SevenNet-l3i5 (machine-learned potential) run on monoclinic GaAlO3, (100) face, 17.7 Å thick film finished: surface energy σ = 0.65 J m⁻²
MACE-MPA-0 (machine-learned potential) run on rutile germanium oxide in P42/mnm, (110) face, 9.4 Å thick film finished: surface energy σ = 1.01 J m⁻²
DFT-r2SCAN run on TaCr2 in P63/mmc, (10-10) face, 4.2 Å thick film (remark: doubtful: it includes the strain energy of another functional's geometry) finished: surface energy σ = 3.57 J m⁻²
PET-OMAD-S (machine-learned potential) run on InAlPSb in P3m1, (11-20) face, 4.3 Å thick film finished: surface energy σ = 0.41 J m⁻²
DFT-PBEsol run on ZrTi2 in P-6m2, (11-20) face, 11.7 Å thick film finished: surface energy σ = 2.03 J m⁻²
DFT-r2SCAN run on SC16 GaAs in Pa-3, (110) surface, 7.3 Å film (remark: doubtful: it includes the strain energy of another functional's geometry) finished: surface energy σ = 0.68 J m⁻² [experiment: GaAs (zinc-blende, F-43m): surface energy 0.86 J/m² ((110) face)]
DFT-r2SCAN run on CdO (cadmium(II) oxide) in P42/mnm, (001) face, 5.4 Å thick film finished: surface energy σ = 1.10 J m⁻² [experiment: CdO (Fm-3m): mean surface energy 0.5 J/m² (rough surface enthalpy from heat of dissolution of powder, heat of solution calorimetry)]
r2SCAN+SOC run on InGaAlSb3 in Imm2, (100) face, 8.9 Å thick film (remark: doubtful: it includes the strain energy of another functional's geometry) finished: surface energy σ = 0.52 J m⁻²